DFT results

crystal; system; functional; remark; mean optical dielectric constant
HfO2 in the tetragonal P42/nmc phase with 3.12% cerium substitution on the cation sublattice; no applied stress, one SQS realization with cell contents Hf31CeO64; r²SCAN; not checked against measurements; 4.81
P42/nmc Hf0.5Zr0.5O2 containing 12.5 cation% Y, 6.25 cation% Ti and compensating vacancies on 3.12% of O sites; no applied stress, one SQS realization with cell contents Hf13Zr13Y4Ti2O62; r2SCAN+rVV10; "not checked against measurements; the tetragonal cell is distorted, and is tetragonal only on average"; 4.81
t-ZrO2:Be (P42/nmc) with 3.12% Be on the cation sublattice and 1.56% charge-compensating V_O on the O sublattice; on a (111) polar-phase template at -2% epitaxial strain, in its own energetically favored orientation, one Zr31BeO63 quasirandom configuration; r²SCAN; "not checked against measurements; the tetragonal cell is distorted, and is tetragonal only on average"; 4.96
t-ZrO2:Y (P42/nmc) with 6.25% Y on the cation sublattice and 1.56% charge-compensating V_O on the O sublattice; on a (001) polar-phase template at +1% epitaxial strain, in its own energetically favored orientation, one Zr30Y2O63 quasirandom configuration; LDA; not checked against measurements; 5.43
m-phase Hf0.5Zr0.5O2 (P21/c) containing gallium at 12.5% and niobium at 12.5% of all cations; no applied stress, one SQS realization with cell contents Hf12Zr12Ga4Nb4O64; PBEsol; not checked against measurements; 5.33
t-phase (P42/nmc) ZrO2 with Nb dopants on 12.5% and compensating vacancies on 3.12% of the cation sublattice; no applied stress, one SQS realization with cell contents Zr27Nb4O64; PBEsol; "not checked against measurements; the tetragonal cell is distorted, and is tetragonal only on average"; 5.69
tetragonal P42/nmc phase of ZrO2 with 12.5% of its cations replaced by Y, one adjacent cation plane after another along the c axis of the polar phase, and 3.12% of its O atoms removed for charge neutrality; Zr28Y4O62 supercell, zero stress; r²SCAN; "the tetragonal cell is distorted, and is tetragonal only on average; the cell is held, and may deform if free"; 4.90
HfO2 in the tetragonal P42/nmc phase with 12.5% cerium substitution on the cation sublattice; on a (111) polar-phase template at +2% epitaxial strain, in its own energetically favored orientation, one Hf28Ce4O64 quasirandom configuration; LDA; "not checked against measurements; the tetragonal cell is distorted, and is tetragonal only on average"; 5.54
tetragonal (P42/nmc) HfO2; clamped to the polar phase's (111) plane at -3% biaxial strain, in its own lowest orientation; PBEsol; "not checked against measurements; the tetragonal cell is distorted, and is tetragonal only on average"; 4.86
tetragonal (P42/nmc) ZrO2 with Ga on 3.12% of the cation sites and Ta on 3.12% of the cation sites; stress-free, one quasi-random Zr30GaTaO64 cell; PBEsol; not checked against measurements; 5.57
ZrO2:Ti (37.5 cat%) in the monoclinic P21/c phase; no applied stress, one SQS realization with cell contents Zr20Ti12O64; r²SCAN; not checked against measurements; 5.42
m-phase ZrO2 (P21/c) containing scandium at 6.25% and niobium at 6.25% of all cations; no applied stress, one SQS realization with cell contents Zr28Sc2Nb2O64; r²SCAN; not checked against measurements; 4.93
m-phase HfO2 (P21/c) containing lanthanum at 12.5% and tantalum at 12.5% of all cations; no applied stress, one SQS realization with cell contents Hf24La4Ta4O64; r²SCAN; not checked against measurements; 4.67
t-Hf0.5Zr0.5O2:Sr (P42/nmc) with 6.25% Sr on the cation sublattice and 3.12% charge-compensating V_O on the O sublattice; on a (111) polar-phase template at -2% epitaxial strain, in its own energetically favored orientation, one Hf15Zr15Sr2O62 quasirandom configuration; r2SCAN+rVV10; "not checked against measurements; the tetragonal cell is distorted, and is tetragonal only on average"; 4.78
Hf0.5Zr0.5O2:Ti (12.5 cat%) in the monoclinic P21/c phase; no applied stress, one SQS realization with cell contents Hf14Zr14Ti4O64; HSE06; not checked against measurements; 4.56
tetragonal (P42/nmc) HfO2 with In on 6.25% of the cation sites and compensating vacancies on 1.56% of the O sites; clamped to the polar phase's (001) plane at -2% biaxial strain, in its own lowest orientation, one quasi-random Hf30In2O63 cell; LDA; "not checked against measurements; the tetragonal cell is distorted, and is tetragonal only on average"; 5.16
polar orthorhombic (Pca2_1) ZrO2, Al on 3.12% of cation sites, Ga on 3.12% of cation sites, compensating O vacancies on 1.56% of O sites; no applied stress, one SQS realization with cell contents Zr30AlGaO63; LDA; not checked against measurements; 5.40
HfO2 in the tetragonal P42/nmc phase with 6.25% cerium substitution on the cation sublattice; on a (111) polar-phase template at -1% epitaxial strain, in its own energetically favored orientation, one Hf30Ce2O64 quasirandom configuration; LDA; "not checked against measurements; the tetragonal cell is distorted, and is tetragonal only on average"; 5.09
Sr,Mo-codoped polar orthorhombic ZrO2 (Pca2₁) with 6.25% Sr and 6.25% Mo on the cation sites; no applied stress, one SQS realization with cell contents Zr28Sr2Mo2O64; r2SCAN+rVV10; not checked against measurements; 5.19
polar orthorhombic (Pca21) HfO2 with La on 6.25% of the cation sites and Mo on 3.12% of the cation sites; stress-free, one quasi-random Hf29La2MoO64 cell; r2SCAN+rVV10; not checked against measurements; 4.86
P42/nmc tetragonal HfO2 containing 3.12% aluminum and 3.12% niobium on the metal sites; no applied stress, one SQS realization with cell contents Hf30AlNbO64; PBEsol; "not checked against measurements; the tetragonal cell is distorted, and is tetragonal only on average; the cell is held, and may deform if free"; 5.08
polar orthorhombic (Pca21) ZrO2 with La on 3.12% of the cation sites, Gd on 3.12% of the cation sites and compensating vacancies on 1.56% of the O sites; stress-free, one quasi-random Zr30LaGdO63 cell; PBEsol; not checked against measurements; 5.46
polar orthorhombic HfO2 (space group 29) with cation-site Mg at 6.25% and compensating O vacancies on 3.12% of the O sublattice; no applied stress, one SQS realization with cell contents Hf30Mg2O62; r2SCAN+rVV10; not checked against measurements; 4.59
monoclinic (P21/c) Hf0.5Zr0.5O2 with Pb on 3.12% of the cation sites and compensating vacancies on 1.56% of the O sites; stress-free, one quasi-random Zr16Hf15PbO63 cell; HSE06; not checked against measurements; 4.45
Si-doped t-ZrO2 (P42/nmc) at 12.5% of cation sites, with dopants filling successive neighbouring cation planes perpendicular to the polar-phase c axis; Zr28Si4O64 supercell, zero stress; r²SCAN; "not checked against measurements; the tetragonal cell is distorted, and is tetragonal only on average"; 4.84
La,Ge-codoped m-Hf0.5Zr0.5O2 (P21/c), 12.5% La and 6.25% Ge per cation site, compensating V_O on 3.12% of O sites; no applied stress, one SQS realization with cell contents Hf13Zr13La4Ge2O62; LDA; not checked against measurements; 5.09
P42/nmc tetragonal HfO2 containing 12.5% lanthanum and 6.25% tungsten on the metal sites; no applied stress, one SQS realization with cell contents Hf26La4W2O64; LDA; "not checked against measurements; the tetragonal cell is distorted, and is tetragonal only on average"; 5.25
polar orthorhombic HfO2 (space group 29) with cation-site Ca at 3.12% and compensating O vacancies on 1.56% of the O sublattice; no applied stress, one SQS realization with cell contents Hf31CaO63; r²SCAN; not checked against measurements; 4.65
m-phase HfO2 (P21/c) containing lanthanum at 3.12% and tantalum at 3.12% of all cations; no applied stress, one SQS realization with cell contents Hf30LaTaO64; HSE06; not checked against measurements; 4.29
polar orthorhombic (Pca2_1) Hf0.5Zr0.5O2, Al on 3.12% of cation sites, Ga on 3.12% of cation sites, compensating O vacancies on 1.56% of O sites; no applied stress, one SQS realization with cell contents Hf15Zr15AlGaO63; r²SCAN; not checked against measurements; 4.79
polar orthorhombic (Pca2_1) Hf0.5Zr0.5O2, La on 6.25% of cation sites, Ce on 3.12% of cation sites, compensating O vacancies on 1.56% of O sites; no applied stress, one SQS realization with cell contents Zr15Hf14La2CeO63; HSE06; not checked against measurements; 4.55
polar orthorhombic (Pca21) ZrO2 with Ce on 12.5% of the cation sites, with the dopants filling adjacent cation planes in turn, normal to the polar phase's c axis; stress-free, Zr28Ce4O64 cell; HSE06; not checked against measurements; 4.80